Computed values

Calculations on Ta5Nb2 (space group R-3m) with PET-OMAD-S (machine-learned potential) yield a bulk modulus B of 166 GPa.
Calculations on Hf2TaAlC4 (space group Pmmm) with r2SCAN meta-GGA yield a density of states N(E) averaged over approximately EF ± 0.2 eV of 0.113 states/eV per atom.
Calculations on BeAg2PbS4 (space group I-4) with DFT (PBEsol) yield a shear modulus (VRH average) of 19.09 GPa, an E_Hill of 52.25 GPa, an elastic stiffness c11 of 84.71 GPa, an elastic stiffness c12 of 61.36 GPa, an elastic stiffness c13 of 57.20 GPa and an elastic stiffness c33 of 77.75 GPa.
With r2SCAN meta-GGA, we obtain for CdMg3S3Se (space group R3m) a static dielectric constant ε0 of 7.0.